Task: estimate the rev-vdW-DF2 result for a single Ge adatom on clean RuAl(110).
Answer: dTS(ad–Ru), shortest, lowest-barrier hop 2.26 Å, adatom z coordinate at the saddle point of the easiest hop, with the clean surface's topmost atom at z = 0 2.27 Å, Bader partial charge at the lowest-barrier hop's transition state 0.30 e and absolute Hirshfeld spin moment of the adatom at the saddle point of the easiest hop 0.00 Bohr magnetons

Task: estimate the harmonic transition-state theory on r2SCAN+rVV10//rev-vdW-DF2 result for H elimination from adsorbed Rh(CH2CHCH2)(CO)2 to adsorbed Rh(CH2CCH2)(CO)2 on Si-terminated RhSi(011) (MnP-type, lattice axes b < a < c) carrying 7.6 I/nm² (lateral cell area: 1.58 nm²) (remark: the same calculation in rev-vdW-DF2 missed its lab check on clean surfaces' barriers; may be too fast, as any rise to the separated fragments isn't counted).
Answer: log10 of the reactive sticking coefficient at 300 °C, neglecting site blocking by the layer -24.6

Q: What does r2SCAN-D4//ωB97X-D3(BJ) give for the gas-phase ligand-exchange reaction Ti(CH3)Cl3 + Zn(C2H5)2 → Ti(C2H5)Cl3 + Zn(C2H5)(CH3) (remark: not checked against measurements; a lower saddle may exist)?
A: The ΔH‡(298 K) relative to separated reactants on the singlet surface is 17.0 kJ/mol.

Task: estimate the transition-state theory with Eckart tunneling on PBE0-D3(BJ)//ωB97X-D3(BJ) result for the gas-phase proton-transfer reaction Si(OCH3)4 + HI → SiI(OCH3)3 + CH3OH (remark: the same calculation in ωB97M-V missed its lab check on rates).
Answer: log10 of the high-pressure-limit rate constant (cm³ molecule⁻¹ s⁻¹) at 100 °C -24.5, log10 of the high-pressure-limit rate constant (cm³ molecule⁻¹ s⁻¹) at 200 °C -22.2, log10 of the high-pressure-limit rate constant (cm³ molecule⁻¹ s⁻¹) at 300 °C -20.7 and log10 of the high-pressure-limit rate constant (cm³ molecule⁻¹ s⁻¹) at 400 °C -19.6

Task: estimate the r2SCAN+rVV10 result for an antiparallel bilayer of Bi2Te3 in AbCaB CbAcB stacking (stacking listed bottom to top, anions in uppercase) (remark: not checked against measurements).
Answer: ΔV (top vacuum − bottom vacuum) 46.4 mV, mean on-site electrostatic potential of the top layer with respect to that of the bottom layer 45.4 mV and areal density of electrons transferred from the bottom to the top layer -1.54 ×10¹² cm⁻²

Q: What does r2SCAN+rVV10 on rescaled r2SCAN geometries give for the V_Si–S complex in zirconium disilicide (space group Cmcm) (most stable of the nonequivalent Si vacancy sites) (remark: not checked against measurements; includes the vacancy's move to another kind of site)?
A: The log10 of the vacancy concentration per host atom required to trap 50% of the S at 100 °C is -50.8, the log10 of the vacancy concentration per host atom required to trap 50% of the S at 400 °C is -28.2 and the log10 of the vacancy concentration per host atom required to trap 50% of the S at 800 °C is -17.7.

Task: estimate the LDA result for perovskite PbTiO3 ((111) film at -2% biaxial strain, space group Cm, pseudocubic axes a ≤ b ≤ c, single domain at 0 K and fixed strain) (remark: the same calculation in r2SCAN+rVV10 missed its lab check; functionals give different space groups; the cell is polar, so this may be a frozen ferroelectric's response; one mode may be slightly unstable; r2SCAN+rVV10 missed a lab check of how strain shifts anatase's soft mode).
Answer: induced polarization along the film normal at E = 1 MV/cm (softer bias polarity) 4.77 μC cm⁻² and energy-storage density W at 1 MV/cm normal to the film in the softer sense 2.49 J/cm³

Task: estimate the r2SCAN+rVV10 result for the band of the Ru-C stretch of CH bonded to two C and Ru (the lower in wavenumber of 2 such; one mode per cell) at the reacting site before the step O-H* + O-Ru(EtCp)* → (O)2Ru* + EtCpH (earlier: Ru(EtCp)(dmpd) binds at O-H and loses dmpd as Hdmpd; dmpd = 2,4-dimethylpentadienyl) on amorphous SiO2 with 4.1 OH per nm² (1.5 nm² cell) (remark: such values missed their lab check in r2SCAN+rVV10; one small patch, and a learned potential made the glass).
Answer: wave number (harmonic) 436 cm^-1 and harmonic freq. (deuterated, H → D) 408 cm^-1

Task: estimate the r²SCAN result for the nitrogen-phosphorus pair (NO–PSi) in zirconium orthosilicate (space group I41/amd) (charge +1, Cs symmetry, local vibrational mode: the only one) (remark: its lab check passed, but had no case like this; may lie within the host's longitudinal optical band).
Answer: wave number within the harmonic approximation 1124 cm^-1 and harmonic frequency ω with nitrogen-15 substituted for the defect's nitrogen-14 atom 1123 cm^-1

Task: estimate the RPBE on rescaled rev-vdW-DF2 geometries result for interstitial O in the subsurface of Si/Ti-terminated TiSi(210) (axes b < c < a, the most weakly bound atom of an adsorbed layer of 5.1 O atoms/nm² (5 per cell), with the others left on the surface, most stable site 2.15 to 4.3 Å deep) (remark: the same calculation in rev-vdW-DF2 missed its lab check on pure metals).
Answer: relative energy vs. surface O 2.10 eV

Task: estimate the LDA on r2SCAN+rVV10 geometries result for a freestanding (111)-oriented Hf0.5Zr0.5O2 thin film 6 cation layers thick, cut from the ferroelectric orthorhombic Pca2_1 phase (polar axis c, Hf and Zr in alternate planes, with 1 × (OH⁻ added on the positive face and H⁺ added on the negative face), doped with 1 Ti for Hf per 45 Å² cell, dopants in the outermost cation layer at the polarization's negative face) (remark: not checked against measurements; sensitive to the arrangement of H).
Answer: dopant-induced shift in the vacuum-level step ΔE_vac (P+ surface minus P− surface) -0.11 eV

Task: estimate the r2SCAN+rVV10 result for RuCp2 adsorbed on fluorinated MgO(111), with 13.1 bridging F per nm² (coverage 1.09 per nm², intact).
Answer: total Bader charge summed over the adsorbate atoms, net of nuclear charge 0.03 e and adsorbate-induced shift of the vacuum level -0.07 eV

Q: What does r2SCAN+rVV10 give for the band of the Si-H stretch of SiH bonded to three Si (one mode per cell) at the reacting site after the step SiH3* → SiH* + H2(g) (at two bonded surface atoms (Ge-SiH3 and Ge-H)) on otherwise H-covered Si(110) (1.3 nm² cell) (remark: not checked against measurements; the product may have lower forms)?
A: The infrared intensity I⊥ (per cell, field perpendicular to the surface plane) is 5.5 km/mol.

Q: What does GGA-PBEsol give for interstitial F at the coincident interface between NiSi2(111) with Si termination and TiN(111) with N termination (solute coverage 1 atom per 0.88 nm², 7:12 coincidence cell, 10.9° rotation, TiN strained -2.8% and -2.8%) (remark: not checked against measurements; an idealized interface, with no sites tried inside the TiN)?
A: The segregation energy at the most stable site, relative to an interstitial site in bulk NiSi2 (negative = favourable) is -2.03 eV.

Q: What does LAK on r2SCAN geometries give for an O atom (bonded to 2 In and 1 Ga at 1.83 to 2.20 Å) in amorphous In-Ga-Zn-O (In:Ga:Zn = 3:2:1) (non-defective cell, melt-quench realization 3) (remark: such values missed their lab check; a learned potential made the glass)?
A: The ¹⁷O NMR quadrupolar coupling parameter C_Q is 3.50 MHz.

Q: What does HSE give for C on O's site next to Ta on Hf's site in monoclinic HfO2 (space group P21/c) (in its lowest form at each charge) (remark: the supercell may bias an open shell's anisotropy; not checked against measurements)?
A: The strain derivative of the defect formation energy, dE_f/dε, for biaxial tension in the (001) plane, q = -2, EF at the VBM is -110 meV/% and the dE^f/dε under [100] uniaxial tension, charge state -2, EF = EV is -113 meV/%.

Task: estimate the PBEsol ΔSCF on r2SCAN geometries result for an O atom (bonded to 1 Ti at 1.92 Å, 1 Mo at 2.01 Å and 1 Hf at 2.05 Å; bonded to the added Ti; 1.9 Å into the monoclinic HfO2(010) from the electrode's outer plane) at Ti on Hf's site (3.2 Å into the monoclinic HfO2(010) from the electrode's outer plane) in a stack of monoclinic HfO2(010) between Mo(110) electrodes with 5.6 more O per nm² (remark: atoms' shifts narrowly missed their lab check; one small model of the interface; the oxide's binding energies are probably too high).
Answer: O 1s core-electron binding energy (CEBE) from the Fermi level, with one-line calibration to experiment 530.26 eV

Task: estimate the DD-PBE0 result for oxygen vacancy (V_O) in amorphous indium gallium zinc oxide with In:Ga:Zn = 1:4:1 (site-averaged) (remark: a learned potential made the glass; not checked against measurements).
Answer: Ea,min (single vacancy hop, q = +2) 0.69 eV

Task: estimate the r2SCAN+rVV10//rev-vdW-DF2 result for the reaction Rh(Me-amd)(CO)2* → Rh(CO)2* + Me-amd* on Rh(111) precovered with 1.9 Me-amd per nm² (1.57 nm² cell, Me-amd: N,N'-dimethylacetamidinate) (remark: the same calculation in rev-vdW-DF2 missed its lab check on clean surfaces' barriers; the saddle has no imaginary mode on a rigid slab; the saddle is mainly another motion than the bond's breaking; the slab's lower magnetic state isn't used; it binds differently on the clean surface).
Answer: transition-state destabilisation relative to the clean surface, both energies referenced to the gas (positive = less stable) 0.04 eV

Q: What does a mean-field microkinetic model on rev-vdW-DF2 (worse than guessing on published processes) give for thermal ALD of NiSi on Ni/Si-terminated NiSi(010) (axes b < a < c) from Ni(Me-amd)2, then Si2Cl6, then H2 (doses: 10 Pa for 2 s then 100 Pa for 10 s then 100 Pa for 10 s, with 5 s purges, Me-amd: N,N'-dimethylacetamidinate) (remark: this model missed its lab check; growth from the precursor alone may be false; the precursor already loosens a ligand as it lands; the model has no sink for the precursor's carbon, so any that stays limits growth; saturation is unsure, as dense layers rebuild the surface; by-products leave only because the model's crowding weakens their binding; unlimited, CVD-like growth from an endless supply of gas, off the film's composition, with solid C favoured)?
A: The net Ni deposition per ALD cycle at 200 °C is 2.9 atoms/nm², the net Si deposition per ALD cycle at 200 °C is 0.029 atoms/nm², the net Ni deposition per ALD cycle at 300 °C is 290 atoms/nm², the net Si deposition per ALD cycle at 300 °C is 0.015 atoms/nm², the net Ni deposition per ALD cycle at 400 °C is 7900 atoms/nm² and the net Si deposition per ALD cycle at 400 °C is 0.68 atoms/nm².

Task: estimate the HSE06 ΔSCF result for an O atom (bonded to 1 H at 0.97 Å and 2 Hf at 2.24 to 2.31 Å; bonded to the added H; 0.3 Å into the amorphous HfO2 from the interface) at an O vacancy with added 2 H (charge +4; 0.5 Å into the amorphous InGaZn4O7 from the interface) in a stack of a-HfO2/a-InGaZn4O7 stack (remark: atoms' shifts narrowly missed their lab check; one small model of the interface; includes a wider rearrangement of the stack; an unsure alignment; atoms move off their sites; the passivant doesn't stay bonded at the defect; the defect has rebonded away from its first site).
Answer: ΔBE(O 1s) vs. the interior mean of defect-free amorphous HfO2 2.46 eV

Task: estimate the PBEsol ΔSCF on r2SCAN+rVV10 geometries result for a Si atom (bonded to O and 3 C) of intact adsorbed SiMe3(OEt) on ZrO2(-111) (monoclinic, hydroxylated, bridging OH at 4.5 nm⁻²) (θ = 0.75 nm⁻²) (remark: its lab check passed, but had no case like this; a bond of the surface opens).
Answer: EB(Si 2p3/2) (adsorbate-free surface E_vac = 0, calibrated to one experimental line) 106.37 eV

Task: estimate the LAK on r2SCAN geometries result for an O atom (bonded to 1 In and 3 Zn; to 2 In and 3 Zn without the defect; 2.81 Å from the defect) at an O vacancy (charge +2; the missing O was bonded to 1 In and 3 Zn; nearest metals Zn at 1.8 Å, Zn at 2.0 Å, In at 2.7 Å, Zn at 2.7 Å and In at 3.3 Å) in a-In-Zn-O (cation ratio In:Zn = 2:1) (remark: such values missed their lab check; a learned potential made the glass).
Answer: ¹⁷O NMR quadrupolar coupling parameter C_Q 2.18 MHz

Q: What does r2SCAN+rVV10 + harmonic transition-state theory on rescaled r2SCAN geometries and vibrations give for diffusion of interstitial fluorine in nickel disilicide (space group Fm-3m) (p(F2) = 1 bar, dilute-solution approximation, compound formation neglected) (remark: not checked against measurements; beyond the dilute limit, so only a formal value)?
A: The base-10 logarithm of the permeability in atoms per meter per second at 100 °C is 10.3 and the base-10 logarithm of the permeability in atoms per meter per second at 400 °C is 14.0.

Task: estimate the LDA on r2SCAN+rVV10 geometries result for a free-standing (101) film of 6 cation layers cut from tetragonal (P42/nmc) HfO2 (indexed on a 3.6 × 3.6 × 5.2 Å cell, with 2 H2O taken up on each face, doped with 2 Al for Hf and 1 O vacancy per 45 Å² cell, dopants in the outermost cation layer at the face with the lower vacuum level before doping) (remark: the same calculation in r2SCAN+rVV10 missed its lab check; includes the doped film's leaving its phase).
Answer: ΔE_seg vs. mid-slab site (< 0 if segregation is favored) -0.292 eV per Al

Task: estimate the ωB97X-D3(BJ) result for gaseous AsMe2(OtBu)⁺ (doublet, cation of: (tert-butoxy)dimethylarsine).
Answer: max. Hirshfeld spin population per Me ligand 0.12 and Hirshfeld α − β electron population of the tBuO ligand 0.20

Q: What does r²SCAN give for an In atom (bonded to 5 O; 3.85 Å from the defect) at interstitial H (charge -1; as H on metal; nearest metals In at 1.8 Å, In at 2.2 Å, In at 2.5 Å, Ga at 3.0 Å and Ga at 3.2 Å) in amorphous In-Ga oxide (In:Ga = 1:1) (remark: not checked against measurements; a learned potential made the glass; usually not the lowest form at this charge; without the cell's charged background, about 0.2 eV higher per unit of positive charge; with the core hole its sign may differ)?
A: The initial-state In 1s core-level binding energy shift relative to the In average in the defect-free film is -0.26 eV and the initial-state contribution to the In 1s binding energy shift, referenced to the same atom with no defect present is -0.11 eV.

Q: What does ωB97X-D3(BJ) give for the gas-phase silylation Ru(C2H5)Cp(CO)2 + SiH2Cl2 → Ru(SiHCl2)Cp(CO)2 + C2H6?
A: The molar activation entropy from infinitely separated reactants along the singlet reaction path at 1 bar and 298 K is -190.5 J/(mol K) and the zero-point energy correction to the activation enthalpy from separated reactants (singlet pathway) is 1.2 kJ/mol.

Q: What does r2SCAN-D4//ωB97X-D3(BJ) give for the gas-phase proton-transfer reaction Ti(CH3)Cl3 + CH3OH → Ti(CH3O)(CH3)Cl2 + HCl (remark: the same calculation in ωB97M-V missed its lab check on transition metals' reaction enthalpies)?
A: The enthalpy of reaction at 298 K is -8.1 kJ/mol.

Task: estimate the harmonic transition-state theory on optB88-vdW//rev-vdW-DF2 result for the reaction CH4* → CH3* + H* on Al/Co-terminated CoAl(110) precovered with 7.7 CH3 per nm² (0.91 nm² cell) (remark: the same calculation in rev-vdW-DF2 missed its lab check on clean surfaces' barriers; the barrier may be too high, as the path starts above the reactants' lowest state; the program warned about an electronic state).
Answer: base-10 logarithm of the forward reaction rate constant in s⁻¹ at 200 °C -4.9, base-10 logarithm of the forward reaction rate constant in s⁻¹ at 300 °C -2.4, base-10 logarithm of the forward reaction rate constant in s⁻¹ at 400 °C -0.6 and log10 of the reactive sticking coefficient at 300 °C, neglecting site blocking by the layer -13.3

Q: What does HSE give for tin incorporated on the lead sublattice (SnPb) in lead zirconium oxide (space group Pbam) (lattice site 4g, 4 bonds to O averaging 2.50 Å) (remark: a charge may not be stable; the host's gap is unsure)?
A: The E(0/4-) - E_VBM is 3.64 eV and the E_CBM - E(0/4-) is 0.28 eV.

Task: estimate the r²SCAN result for Cd on Li's site in ferroelectric LiNbO3 (space group R3c).
Answer: Q_Bader(Cd), q = +1 1.34 e